melt-quenched amorphous InGaZnO4 (quench rate 270 K/ps), In atom (with a share of the trapped electrons; neighbours O at 2.17, 2.23, 2.35 and 2.37 Å; nearest metal Ga at 2.71 Å; 1.99 Å from the defect) at an O vacancy (charge 0; the missing O was bonded to 1 In and 2 Ga; nearest metals Ga at 1.7 Å, In at 2.0 Å, Ga at 2.1 Å, Ga at 3.0 Å and Zn at 3.3 Å) | LAK on r2SCAN geometries (remark: such values missed their lab check, which had only other elements; a learned potential made the glass) | quadrupole coupling C_Q of ¹¹⁵In 251 MHz | field-gradient asymmetry η 0.36